Computed values

compound  case  theory  remark  result
an isolated pair of neutral Al and Xe atoms  lowest electronic state found, head-on collision, by centre-of-mass energy  scalar-relativistic LDA  not checked against measurements  internuclear separation at closest approach for E = 1 eV 2.364 Å; internuclear separation at closest approach for E = 3 eV 2.088 Å; internuclear separation at closest approach for E = 10 eV 1.753 Å; internuclear separation at closest approach for E = 30 eV 1.437 Å; internuclear separation at closest approach for E = 100 eV 1.076 Å; internuclear separation at closest approach for E = 300 eV 0.799 Å
free pair of neutral zinc and osmium atoms  head-on impact, CM-frame energies, lowest electronic state obtained  scalar-relativistic r²SCAN  not checked against measurements  internuclear separation at closest approach for E = 300 eV 0.877 Å; internuclear separation at closest approach for E = 1000 eV 0.658 Å; internuclear separation at closest approach for E = 3000 eV 0.4848 Å
free pair of neutral cadmium and iodine atoms  head-on impact, CM-frame energies, lowest electronic state obtained  scalar-relativistic CCSD(T)  not checked against measurements; less sure, as one determinant describes the pair poorly  internuclear separation at closest approach for E = 300 eV 0.996 Å
free pair of neutral helium and lithium atoms  head-on impact, CM-frame energies, lowest electronic state obtained  scalar-relativistic ωB97M-V  not checked against measurements  internuclear separation at closest approach for E = 1000 eV 0.0641 Å
free pair of neutral molybdenum and iodine atoms  head-on impact, CM-frame energies, lowest electronic state obtained  scalar-relativistic PBE0  not checked against measurements  internuclear separation at closest approach for E = 1 eV 2.046 Å; internuclear separation at closest approach for E = 3 eV 1.959 Å; internuclear separation at closest approach for E = 10 eV 1.780 Å; internuclear separation at closest approach for E = 30 eV 1.547 Å; internuclear separation at closest approach for E = 100 eV 1.248 Å; internuclear separation at closest approach for E = 300 eV 0.971 Å
free pair of neutral ruthenium and iridium atoms  head-on impact, CM-frame energies, lowest electronic state obtained  scalar-relativistic LDA  not checked against measurements  internuclear separation at closest approach for E = 300 eV 0.954 Å; internuclear separation at closest approach for E = 1000 eV 0.728 Å; internuclear separation at closest approach for E = 3000 eV 0.535 Å
free pair of neutral titanium and bromine atoms  head-on impact, CM-frame energies, lowest electronic state obtained  scalar-relativistic ωB97M-V  not checked against measurements  internuclear separation at closest approach for E = 1 eV 1.778 Å; internuclear separation at closest approach for E = 3 eV 1.704 Å; internuclear separation at closest approach for E = 10 eV 1.546 Å; internuclear separation at closest approach for E = 30 eV 1.328 Å; internuclear separation at closest approach for E = 100 eV 1.045 Å; internuclear separation at closest approach for E = 300 eV 0.795 Å
free pair of neutral copper and rhenium atoms  head-on impact, CM-frame energies, lowest electronic state obtained  scalar-relativistic ωB97M-V  not checked against measurements; lacks spin-orbit coupling, which matters here  internuclear separation at closest approach for E = 1 eV 1.951 Å; internuclear separation at closest approach for E = 3 eV 1.811 Å; internuclear separation at closest approach for E = 10 eV 1.588 Å; internuclear separation at closest approach for E = 30 eV 1.344 Å; internuclear separation at closest approach for E = 100 eV 1.083 Å